| compound | space group | theory | remark | total magnetic moment per atom [Bohr magnetons per atom] |
|---|---|---|---|---|
| trigonal InPb$_{2}$ | P$\bar{3}$m1, no. 164 | r2SCAN meta-GGA | - | 0.00 |
| hexagonal Ca$_{2}$MgSiF$_{2}$ | P6$_{3}$/mmc, no. 194 | r2SCAN meta-GGA | - | 0.00 |
| triclinic NF$_{3}$ | P$\bar{1}$, no. 2 | r2SCAN+rVV10 | - | 0.00 |
| Pd3Ga | I4/mmm | r2SCAN meta-GGA | - | 0.00 |
| monoclinic Ti$_{6}$Sn$_{7}$O$_{26}$ | P2$_{1}$, no. 4 | r2SCAN meta-GGA | - | 0.00 |
| Zn2AsBr | I-42d, #122 | r2SCAN+rVV10 | - | 0.00 |
| tetragonal Li$_{3}$PtGe$_{2}$ | I4$_{1}$/amd, no. 141 | DFT (PBEsol) | - | 0.00 |
| rhombohedral LiTl$_{2}$ZnScTe$_{4}$ | R3m, no. 160 | r2SCAN meta-GGA | - | 0.00 |
| cubic Mn$_{4}$Fe$_{3}$Co$_{8}$Al | Pm$\bar{3}$m, no. 221 | r2SCAN meta-GGA | - | 1.96 |
| triclinic Na$_{4}$SnP$_{6}$O$_{18}$ | P1, no. 1 | r2SCAN+rVV10 | - | 0.00 |
| rhombohedral PbZr$_{2}$SnSe$_{6}$ | R$\bar{3}$, no. 148 | r2SCAN meta-GGA | - | 0.00 |
| cubic Cu$_{9}$Al$_{3}$Ge | P$\bar{4}$3m, no. 215 | DFT (PBEsol) | - | 0.00 |
| tetragonal TiMoC$_{2}$ | I4$_{1}$/amd, no. 141 | DFT (PBEsol) | - | 0.00 |
| tetragonal HfZrAl$_{6}$ | I4mm, no. 107 | DFT (PBEsol) | - | 0.00 |
| tetragonal Mg$_{4}$RhCu | I422, no. 97 | r2SCAN meta-GGA | - | 0.00 |
| monoclinic Tm$_{2}$ZrO$_{5}$ | C2/m, no. 12 | r2SCAN0 | 4f moments left out | 0.00 |